compound & system & functional & remark & result \\
\hline
amorphous InGaZnO4 & O atom (bonded to 1 In and 3 Zn; 3.25 Å from the defect) at interstitial H (charge +1; as a hydroxyl; nearest metals Ga at 2.4 Å, Zn at 2.5 Å, Zn at 2.7 Å, Zn at 2.8 Å and Ga at 2.9 Å) & HSE06 on r²SCAN geometries & such values missed their lab check; a learned potential made the glass; includes a lasting rearrangement of the glass & quadrupole coupling C_Q of ¹⁷O 1.77 MHz \\
amorphous In-Ga-Zn oxide (In:Ga:Zn = 4:1:1) & O atom (bonded to 3 In and 1 Zn at 2.05 to 2.19 Å), defect-free, quenched sample 3 & r2SCAN & such values missed their lab check; a learned potential made the glass & quadrupole coupling C_Q of ¹⁷O -2.74 MHz; field-gradient asymmetry η 0.84 \\
amorphous In-Ga oxide (In:Ga = 1:1) & O atom (bonded to 1 In and 2 Ga; 3.21 Å from the defect) at an O vacancy holding one H (charge +1; as H on metal; the missing O was bonded to 3 In; nearest metals In at 2.0 Å, In at 2.1 Å, In at 2.5 Å, Ga at 3.2 Å and In at 3.5 Å) & r2SCAN & such values missed their lab check; a learned potential made the glass & quadrupole coupling C_Q of ¹⁷O 6.57 MHz; field-gradient asymmetry η 0.41 \\
am-Ga$_2$O$_3$ & O atom (bonded to 3 Ga; 3.26 Å from the defect) at an O vacancy (charge 0; the missing O was bonded to 3 Ga; nearest metals Ga at 1.1 Å, Ga at 1.7 Å, Ga at 2.6 Å, Ga at 3.1 Å and Ga at 3.5 Å) & r2SCAN & such values missed their lab check; a learned potential made the glass & quadrupole coupling C_Q of ¹⁷O 6.71 MHz; field-gradient asymmetry η 0.10 \\
amorphous In-Ga oxide (In:Ga = 3:1) & O atom (bonded to 4 In; 2.37 Å from the defect) at an O vacancy holding two H (charge +2; as one H on metal and a hydroxyl; the missing O was bonded to 2 In and 2 Ga; nearest metals Ga at 2.0 Å, In at 2.2 Å, Ga at 2.2 Å, In at 2.7 Å and Ga at 3.4 Å) & r2SCAN & such values missed their lab check; a learned potential made the glass & quadrupole coupling C_Q of ¹⁷O 1.82 MHz; field-gradient asymmetry η 0.76 \\
amorphous In-Ga-Zn-O (In:Ga:Zn = 3:1:2) & O atom (bonded to 4 In; 3.83 Å from the defect) at interstitial H (charge -1; as H on metal; nearest metals In at 1.7 Å, Ga at 2.9 Å, In at 3.0 Å, In at 3.4 Å and In at 3.4 Å) & r2SCAN & such values missed their lab check; a learned potential made the glass; usually not the lowest form at this charge & quadrupole coupling C_Q of ¹⁷O 2.56 MHz; field-gradient asymmetry η 0.56 \\
amorphous In-Ga-Zn-O (In:Ga:Zn = 2:1:3) & O atom (bonded to 2 Ga and 1 Zn; 2.95 Å from the defect) at interstitial H (charge -1; as H on metal; nearest metals Ga at 1.6 Å, Ga at 2.0 Å, Zn at 2.6 Å, Zn at 3.1 Å and In at 3.3 Å) & LAK on r²SCAN geometries & such values missed their lab check; a learned potential made the glass; usually not the lowest form at this charge & quadrupole coupling C_Q of ¹⁷O 3.99 MHz \\
amorphous InZnO_x (In/Zn = 1/1) & O atom (bonded to 2 In and 2 Zn; 3.28 Å from the defect) at an O vacancy holding one H (charge -1; as H on metal; the missing O was bonded to 1 In and 3 Zn; nearest metals Zn at 1.8 Å, Zn at 2.1 Å, In at 2.2 Å, Zn at 2.4 Å and Zn at 3.3 Å) & LAK on r²SCAN geometries & such values missed their lab check; a learned potential made the glass; it may ionize in a larger cell; metals trap two of the electrons, and in HSE06 such forms are almost never as stable as charge +1 & quadrupole coupling C_Q of ¹⁷O 1.31 MHz \\
amorphous In-Ga-Zn-O (In:Ga:Zn = 1:1:2) & O atom (neighbours Zn at 1.94 Å (which has 4 O), Ga at 1.98 Å (4 O), In at 2.24 Å (5 O), In at 2.32 Å (6 O); 2.32 Å from the defect) at an O vacancy (charge +2; the missing O was bonded to 2 Ga and 1 Zn; nearest metals Ga at 2.1 Å, Zn at 2.4 Å, Zn at 3.1 Å, Ga at 3.2 Å and Zn at 3.5 Å) & r2SCAN & such values missed their lab check; a learned potential made the glass; the sign means little, as η is near 1 & quadrupole coupling C_Q of ¹⁷O 2.68 MHz; field-gradient asymmetry η 0.87 \\
amorphous In-Ga-Zn-O (In:Ga:Zn = 1:3:2) & O atom (bonded to 1 In and 3 Zn at 1.96 to 2.11 Å), quenched sample no. 3, free of defects & LAK on r²SCAN geometries & such values missed their lab check; a learned potential made the glass; the sign means little, as η is near 1 & quadrupole coupling C_Q of ¹⁷O 1.91 MHz \\
amorphous InZnO_x (In/Zn = 2/1) & O atom (bonded to 4 In; 3.44 Å from the defect) at an O vacancy (charge 0; the missing O was bonded to 3 In; nearest metals In at 1.7 Å, In at 1.8 Å, In at 2.8 Å, In at 3.3 Å and In at 3.7 Å) & r2SCAN & such values missed their lab check; a learned potential made the glass & quadrupole coupling C_Q of ¹⁷O -2.11 MHz; field-gradient asymmetry η 0.20 \\
amorphous In-Ga-Zn oxide (In:Ga:Zn = 4:2:3) & O atom (bonded to 3 In and 1 Ga; 3.04 Å from the defect) at interstitial H (charge -1; as a hydroxyl; nearest metals In at 2.3 Å, In at 2.5 Å, Zn at 2.5 Å, In at 2.6 Å and In at 2.8 Å) & LAK on r²SCAN geometries & such values missed their lab check; a learned potential made the glass; metals trap two of the electrons, and in HSE06 such forms are almost never as stable as charge +1 & quadrupole coupling C_Q of ¹⁷O -1.74 MHz \\
amorphous In-Ga-Zn-O (In:Ga:Zn = 2:3:1) & O atom (bonded to 1 In, 2 Ga and 1 Zn; 3.48 Å from the defect) at an O vacancy holding two H (charge 0; as two H on metals; the missing O was bonded to 2 In, 1 Ga and 1 Zn; nearest metals In at 1.8 Å, Ga at 2.1 Å, Zn at 2.4 Å, In at 2.4 Å and In at 3.4 Å) & HSE06 on r²SCAN geometries & such values missed their lab check; a learned potential made the glass & quadrupole coupling C_Q of ¹⁷O 4.39 MHz \\
amorphous In-Ga-Zn oxide (In:Ga:Zn = 1:2:1) & O atom (bonded to 3 In; 3.55 Å from the defect) at an O vacancy holding one H (charge -1; as H on metal; the missing O was bonded to 1 In, 2 Ga and 1 Zn; nearest metals Ga at 1.6 Å, In at 1.8 Å, Ga at 2.1 Å, Zn at 2.6 Å and Zn at 3.6 Å) & LAK on r²SCAN geometries & such values missed their lab check; a learned potential made the glass; metals trap two of the electrons, and in HSE06 such forms are almost never as stable as charge +1 & quadrupole coupling C_Q of ¹⁷O 5.40 MHz \\
am-In$_2$O$_3$ & O atom (bonded to 3 In at 2.05 to 2.08 Å), quenched sample no. 2, free of defects & LAK on r²SCAN geometries & such values missed their lab check; a learned potential made the glass & quadrupole coupling C_Q of ¹⁷O 4.39 MHz \\
amorphous In-Ga-Zn-O (In:Ga:Zn = 5:1:3) & O atom (bonded to 1 Ga and 2 Zn at 1.85 to 1.95 Å), quenched sample no. 2, free of defects & r2SCAN & such values missed their lab check; a learned potential made the glass & quadrupole coupling C_Q of ¹⁷O 4.50 MHz; field-gradient asymmetry η 0.52 \\
amorphous InZnO_x (In/Zn = 1/3) & O atom (bonded to 4 Zn; 3.61 Å from the defect) at interstitial H (charge +1; as a hydroxyl; nearest metals Zn at 2.5 Å, Zn at 2.5 Å, Zn at 2.5 Å, Zn at 2.6 Å and Zn at 2.7 Å) & HSE06 on r²SCAN geometries & such values missed their lab check; a learned potential made the glass & quadrupole coupling C_Q of ¹⁷O 3.81 MHz \\
amorphous In-Ga-Zn-O (In:Ga:Zn = 2:2:1) & O atom (bonded to 1 In and 2 Ga; 2.52 Å from the defect) at interstitial H (charge +1; as a hydroxyl; nearest metals Ga at 2.4 Å, Zn at 2.6 Å, In at 2.7 Å, Ga at 2.8 Å and In at 2.9 Å) & r2SCAN & such values missed their lab check; a learned potential made the glass; the sign means little, as η is near 1 & quadrupole coupling C_Q of ¹⁷O 4.70 MHz; field-gradient asymmetry η 0.94 \\
amorphous GaZnO_x (Ga/Zn = 1/2) & O atom (bonded to 4 Zn; to 1 Ga and 3 Zn without the defect; 2.36 Å from the defect) at an O vacancy holding one H (charge -1; as H on metal; the missing O was bonded to 1 Ga and 3 Zn; nearest metals Zn at 1.5 Å, Zn at 1.6 Å, Zn at 1.8 Å, Zn at 2.0 Å and Zn at 3.3 Å) & r2SCAN & such values missed their lab check; a learned potential made the glass; metals trap two of the electrons, and in HSE06 such forms are almost never as stable as charge +1 & quadrupole coupling C_Q of ¹⁷O -1.60 MHz; field-gradient asymmetry η 0.50 \\